Simulation summary

## a shorted capacitor of polar (Pca21) Hf0.5Zr0.5O2 (001) between Ti-ended TiN(111) electrodes, 8 cation planes thick, ordered alloy, rock-salt TiN strained to fit the film, abrupt single-domain model, polarization counted from cubic fluorite, with 1/2 O removed and 1/2 N added for each outermost cation at its top interface, polarized toward the top interface
TASK on r2SCAN+rVV10 geometries results
remark: not checked against measurements; the film became distorted at an interface; the reference film became distorted at an interface
change in conduction band offset at the top electrode relative to the stoichiometric interface: 0.24 eV